Calculated properties

a shorted capacitor of polar (Pca21) Hf0.5Zr0.5O2 (001) on Ti-ended TiN(111) and under Ta(110), 8 cation planes thick, ordered alloy, rock-salt TiN and bcc Ta strained to fit the film, abrupt single-domain model, polarization counted from cubic fluorite, at the bottom electrode | PBEsol on r²SCAN+rVV10 geometries (remark: the same calculation in r2SCAN+rVV10 missed its lab check; includes any change in the interface's bonding) | change in electron Schottky barrier height on polarization reversal (P away from minus toward the electrode) 0.49 eV
gaseous Mo(CO)4(CNMe), name: tetracarbonyl(methyl isocyanide)molybdenum | binary-encounter-Bethe (BEB) theory on G0W0 levels//ωB97X-D3(BJ) (remark: not checked against measurements) | total cross section for ionization by electron impact at 8 eV 0.330 Å² | total cross section for ionization by electron impact at 10 eV 1.58 Å² | total cross section for ionization by electron impact at 12 eV 2.70 Å² | total cross section for ionization by electron impact at 15 eV 4.60 Å² | total cross section for ionization by electron impact at 20 eV 9.68 Å² | total cross section for ionization by electron impact at 30 eV 17.4 Å²
4H-SiC, nitrogen-chlorine pair (N(i)–Cl(C)), ground-state configuration in each charge state | HSE06 (remark: its two charges lie on unlike sites or axes; a charge isn't stable at this strain; not checked against measurements) | CTL (0/-1) referenced to the valence band edge, cell volume changed hydrostatically by -1.5% 3.444 eV | CTL (0/-1) referenced to the valence band edge, cell volume changed hydrostatically by +1.5% 3.405 eV | defect level E(0/-1) − Ev, (001) biaxial strain of -2% 4.287 eV | Fermi level above EV at which the stable charge state changes between 0 and -1, for the lowest-energy defect orientation at -1% strain under uniaxial stress along [100] 3.331 eV | Fermi level above EV at which the stable charge state changes between 0 and -1, for the lowest-energy defect orientation at +1% strain under uniaxial stress along [100] 3.099 eV
hydroxylated m-HfO2 (-111) with 2.3/nm² terminal OH and 2.3/nm² bridging OH, subsequently modified by replacing OH with F (4.6/nm²), recoil ejection of Hf from the surface, out-of-plane outward kick to Hf, surface bonds 5 Hf-O and 2 Hf-F, 1.19 Å below the highest atom, 1.31 nm² cell, T 0 K | r²SCAN molecular dynamics (remark: not checked against measurements; may be off, as the trajectory didn't conserve energy well; it passes close to another atom; from the kinematics of one elastic head-on hit from behind, so not a sputtering threshold) | He ion energy at which the maximum energy transfer equals the threshold recoil energy 264 eV | Ne ion energy at which the maximum energy transfer equals the threshold recoil energy 62.1 eV | Ar ion energy at which the maximum energy transfer equals the threshold recoil energy 37.9 eV | Kr ion energy at which the maximum energy transfer equals the threshold recoil energy 26.1 eV | Xe ion energy at which the maximum energy transfer equals the threshold recoil energy 23.2 eV | lowest primary electron energy able to impart the threshold recoil 954 keV
orthorhombic O2 Zr1 (Pca21), magnesium atom occupying a zirconium lattice site | HSE06 (remark: this charge state isn't settled) | distance between Mg and its nearest neighbor O in the +1 charge state 1.99 Å | magnesium displacement from the lattice site in the +1 charge state 0.33 Å
amorphous In-Ga-Zn-O (In:Ga:Zn = 3:1:1), Zn atom (neighbours O at 1.96, 1.99, 2.04 and 2.43 Å; H at 1.60 Å; nearest metal Ga at 2.91 Å; 1.6 Å from the defect) at an O vacancy holding one H (charge -1; as H on metal; the missing O was bonded to 2 In and 2 Zn; nearest metals Zn at 1.7 Å, Zn at 1.9 Å, In at 2.4 Å, Zn at 2.5 Å and Ga at 3.2 Å) | LAK on r²SCAN geometries (remark: such values missed their lab check; a learned potential made the glass; it may ionize in a larger cell; metals trap two of the electrons, and in HSE06 such forms are almost never as stable as charge +1; includes a lasting rearrangement of the glass) | ⁶⁷Zn NMR quadrupolar coupling parameter C_Q 18.9 MHz | electric field gradient asymmetry parameter 0.34
interstitial hydrogen close to the interface between Al2SiO5 and GaN(0001), in a-Al2SiO5, 5.0 Å from interface 1 with the Ga face (0001) of GaN, relaxed with 1 O bond(s) at charge +1 and 1 Si bond(s) at charge -1 | TASK (remark: one site in one model; one charge is only metastable; the H stays a proton, with its electrons on the stack's own atoms; the same calculation in HSE06 missed its lab check) | defect transition level (+1/0) above EV of GaN 4.82 eV
amorphous In-Ga-Zn-O (In:Ga:Zn = 1:4:1), Ga atom (bonded to 5 O at 1.88 to 2.12 Å), quenched sample no. 4, free of defects | HSE06 on r²SCAN geometries (remark: such values missed their lab check; a learned potential made the glass; the sign means little, as η is near 1) | ⁷¹Ga quadrupole coupling constant (C_Q) -10.3 MHz
Sn on Ga's site near the interface of amorphous HfO2 on amorphous InGa3Zn2O8, 1.2 Å into the amorphous InGa3Zn2O8 from interface 1 | r2SCAN (remark: one site in one model; one charge is only metastable; the glass itself may hold the carrier; includes a wider rearrangement of the stack; the same calculation in HSE06 missed its lab check) | (0/-1) charge transition level above the VBM of amorphous InGa3Zn2O8 2.19 eV
otherwise clean Ge(001)-2×1, reaction AsHC(CH3)3* → AsH* + H* + CH2C(CH3)2(g) (β-hydride elimination; the group's β H atom goes to a surface Ge atom that is two bonds from its site) at the two atoms of one dimer (Ge-AsHC(CH3)3 and Ge-H), 2.56 nm² cell | transition-state theory on HSE06-D3(BJ)//r²SCAN+rVV10 (remark: not checked against measurements; a lower path may exist) | log₁₀ of the first-order rate constant for barrier crossing at 300 °C, in s⁻¹ -7.9 | log₁₀ of the first-order rate constant for barrier crossing at 400 °C, in s⁻¹ -4.7 | log₁₀ of the first-order rate constant for barrier crossing at 500 °C, in s⁻¹ -2.4
W(NtBu)2(NMe2)2 adsorbed on Si(100)-(2×1), with one NH2 and one H on each dimer, and every NH2 on the same side of the row, molecularly adsorbed at 0.42 per nm² | r²SCAN+rVV10 (remark: not checked against measurements) | adsorption energy, negative when adsorption is favourable -0.80 eV
Sb2 Te3, struck Te lattice atom, tetradymite-type host, struck atom bonded to 3 Sb, 140-atom supercell, 0 K, lattice from r2SCAN+rVV10, kick about 3° from [10-10], 64° from a neighbour bond, straight-line path 1.8 Å from the Sb atom 4.9 Å ahead, one MD trajectory after a 8.29 eV recoil | HSE06 on r²SCAN geometries (remark: not checked against measurements) | stored energy of the relaxed damage 2.95 eV
HfF4 + SnCl4 → HfClF3 + SnCl3F (gas-phase ligand exchange) | transition-state theory with Eckart tunneling on r²SCAN-D4//ωB97X-D3(BJ) (remark: not checked against measurements; overstated, as the saddle lies below the reactants) | log10 k_HPL at 100 °C (k in cm³/molecule/s) -15.3 | log10 k_HPL at 200 °C (k in cm³/molecule/s) -13.9 | log10 k_HPL at 300 °C (k in cm³/molecule/s) -13.3 | log10 k_HPL at 400 °C (k in cm³/molecule/s) -13.3
monoclinic B4 C1 (Cm), interstitial platinum, at the chemical-potential limit giving the lowest formation energy, Δμ(Pt) = -0.35 eV (elemental reference) | r²SCAN with HSE06 band edges (remark: a lower state may be missing; an unsure finite-size correction; not checked against measurements) | ΔEf(q = +4) with the Fermi energy at the VBM 6.12 eV | ΔEf(q = +3) with the Fermi energy at the VBM 5.96 eV | ΔEf(q = +2) with the Fermi energy at the VBM 5.54 eV | ΔEf(q = -4) with the Fermi energy at the VBM 21.78 eV
indium zinc oxide (amorphous, 1 In per 2 Zn), O atom (neighbours In at 2.11 Å (which has 5 O), In at 2.14 Å (6 O), In at 2.14 Å (6 O), In at 2.27 Å (5 O)), pristine, quenched model 2, 1 eV broadening, energies calibrated against the measured ZnO peak | r²SCAN with half a core hole (remark: not checked against measurements; a learned potential made the glass) | maximum cross-section σ_max of the 1st of 3 O K-edge absorption peaks 1.19 Mb | σ_peak (O K-edge, 2nd of 3 peaks) 0.98 Mb | σ_peak (O K-edge XAS, peak 3 of 3) 0.49 Mb
hydroxylated α-Al2O3(1-102), with 4.1 terminal OH and 4.1 bridging OH per nm², ordered monolayer of the aminosilane C12H29NSi (O-H* + R-SiMe2(NMe2) → O-SiMe2R* + HNMe2, R = octyl), 2.05 molecules per nm², 1 per cell | optB88-vdW on rev-vdW-DF2 geometries (remark: this kind of calculation missed its lab check; such changes were mostly too negative) | work function change upon coating (vacuum level shift, no band bending) 0.20 eV
interstitial H near the interface of pseudomorphic In0.5Ga0.5P on GaAs(001), 5.3 Å into the In0.5Ga0.5P from interface 1, bonded to 1 P at charge +1, bonded to 1 Ga at charge -1, Fermi level at the VBM of GaAs, against H2 molecules | HISS (remark: one site in one model; its depth differs with its charge; not checked against measurements) | formation energy, charge state +1 0.45 eV | formation energy, charge state -1 2.60 eV
InGaZnO4 in a low-density amorphous state at 5.53 g/cm³, Ga atom (neighbours O at 1.80, 1.82 and 1.86 Å; H at 1.69 Å; nearest metal Ga at 3.15 Å; 1.69 Å from the defect) at an O vacancy with one H 3.2 Å away (charge -1; as H on metal; the missing O was bonded to 3 In and 1 Ga; the metals nearest to the vacant site are Zn at 1.4 Å, In at 1.8 Å, In at 2.3 Å, Ga at 3.0 Å and Ga at 3.5 Å) | LAK on r²SCAN geometries (remark: such values missed their lab check; a learned potential made the glass; metals trap two of the electrons, and in HSE06 such forms are almost never as stable as charge +1; includes a lasting rearrangement of the glass) | ⁷¹Ga quadrupole coupling constant (C_Q) -20.4 MHz | electric field gradient asymmetry parameter 0.76
θ-TaN(0001), with a full layer of NH in the places of the next N, band of the antisymmetric Ta-N stretch of NH bonded to three Ta (the lower in wavenumber of 2 such; 17 modes per cell), 0.9 nm² cell | r²SCAN+rVV10 (remark: an idealized termination) | average length of the bonds undergoing the stretching vibration 2.094 Å | Cartesian interatomic force constant along the bond 8.3 eV/Å²
H3PO4-aided aqueous reaction of water with the SiO2 model cluster SiF3-OSi(OH)2F that breaks the Si–O bond, plus 3 explicit H2O, etchant conc. 1 M, proceeding associatively | B3LYP-D4/C-PCM (remark: this method missed its lab check; rough, as its top isn't a saddle) | ΔG at 25 °C from the lower to the upper of the two points defining the ωB97M-V barrier 29.6 kJ/mol
hexagonal Nb1 Si2 (P6222), vacancy-mediated migration of vanadium, substitutional on the Nb site, paired with V_Nb | RPBE on r²SCAN geometries (remark: the same calculation in r2SCAN missed its lab check; an upper bound) | extrinsic diffusion activation energy (fixed vacancy concentration) 4.62 eV
diffusion of the interstitial C in bulk C54 TiSi2 | r2SCAN (remark: this method missed its lab check) | activation barrier for migration 0.98 eV
unmodified rhodium (111), ordered monolayer of the phosphonic acid C4H11O3P (R-PO(OH)2 → RPO3H* + ½ H2, R = butyl) | r²SCAN+rVV10 on rev-vdW-DF2 geometries (remark: not checked against measurements; a small difference, which magnifies errors) | differential reaction energy per molecule from 3.22 to 4.02 molecules/nm² (negative = favorable) -2.0 eV | differential reaction energy per molecule from 4.02 to 4.60 molecules/nm² (negative = favorable) -1.7 eV
amorphous In-Ga-Zn-O (In:Ga:Zn = 1:2:1), O atom (neighbours Ga at 1.84 Å (which has 4 O), Zn at 1.93 Å (4 O), Zn at 1.96 Å (4 O)), quenched sample no. 8, free of defects | HSE06 ΔSCF on r²SCAN geometries (remark: not checked against measurements; a learned potential made the glass) | O 1s core-level shift (CLS) from the mean O binding energy in the pristine film 0.04 eV
gaseous SiMeF2, name: difluoro(methyl)silicon | G0W0@ωB97X-D3(BJ)//ωB97X-D3(BJ) (remark: not checked against measurements) | electron binding energy of occupied level 13, numbered downward from the highest with degenerate levels taken together 37.2 eV | electron binding energy of occupied level 14, numbered downward from the highest with degenerate levels taken together 37.7 eV
β-Si3N4 (P63/m), titanium-carbon pair (Ti(Si)–C(Si)), charge -2, atom: C with 3 N at 1.41 to 1.53 Å and 1 Ti at 2.19 Å, part of the defect | r2SCAN (remark: the ground state's spin is unsure) | ground-state q_Bader(C) 0.78 e
a shorted capacitor of polar (Pca21) ZrO2 (001) between W(110) electrodes, 8 cation planes thick, bcc W strained to fit the film, abrupt single-domain model, polarization counted from cubic fluorite, with 1/2 O removed for each outermost cation at its top interface, polarized away from the top interface, at the interface that the polarization points toward | r²SCAN+rVV10 (remark: not checked against measurements) | areal number density of film O to electrode W contacts 8.8 per nm² | shortest O(film)–W(electrode) distance 2.01 Å | average O(film)–W(electrode) contact distance 2.08 Å | areal number density of film Zr to electrode W contacts 28.8 per nm² | shortest Zr(film)–W(electrode) distance 2.83 Å | average Zr(film)–W(electrode) contact distance 3.25 Å
isolated Au adatom at the B-type step (triangular microfacet) on Pt(111) | transition-state theory on r²SCAN+rVV10 with PBEsol's prefactor (remark: this method missed its lab check on barriers; the slab's magnetism may be an artefact) | hop frequency per pathway on the terrace at 25 °C 2.8e+09 s⁻¹ | hop frequency per pathway on the terrace at 100 °C 9.6e+09 s⁻¹ | hop frequency per pathway on the terrace at 250 °C 3.9e+10 s⁻¹
gas-phase dissociation Mo(NtBu)(OH) → Mo(NtBu) + OH | CCSD(T)//ωB97X-D3(BJ) (remark: not checked against measurements; some of this molecule's thresholds have a large triples correction; a ground state's spin is unsure; spin-contaminated) | bond dissociation energy at 0 K 5.02 eV
wurtzite-structured Al0.75Y0.25N(0001) thin film with zirconium-terminated ZrB2(0001) top and bottom electrodes shorted together, 8-cation-layer monodomain film, minority cations ordered in zigzag chains, sharp interfaces, AlB2-structure ZrB2 electrodes strained to the film lattice | r²SCAN+rVV10 (remark: not checked against measurements; the electrode is strained by up to 5.6%) | mid-film strain along the film normal, referenced to bulk with identical in-plane lattice constants 0.6 %
2H-WSe2:Cl (P63/mmc, [Cl] = 3.2×10²⁰ cm⁻³, 1% of Se sites), non-SOC calculation, bulk layered phase, ordered array of charge-neutral dopants, undoped lattice constants from r2SCAN+rVV10 | r²SCAN on r²SCAN+rVV10 geometries (remark: not checked against measurements) | dopant-induced VB edge shift (host-core reference) -0.014 eV | spectral weight retained by the valence band edge 99 % | Cl share of the VB edge 0.1 % | CBM shift upon doping, with host-core alignment -0.040 eV | unfolded weight at the conduction band edge Ec 94 % | Cl-projected weight of the conduction-band edge 1.5 %
gallium zinc oxide (amorphous, 5 Ga per 1 Zn), O atom (bonded to 3 Ga; 3.02 Å from the defect) at an O vacancy with one H 2.4 Å away (charge -1; as H on metal; the missing O was bonded to 3 Ga; the metals nearest to the vacant site are Ga at 1.5 Å, Ga at 1.7 Å, Ga at 2.1 Å, Ga at 3.1 Å and Zn at 3.4 Å) | r2SCAN (remark: such values missed their lab check; a learned potential made the glass; metals trap two of the electrons) | nuclear quadrupole coupling constant C_Q of ¹⁷O 4.95 MHz | electric field gradient asymmetry parameter 0.13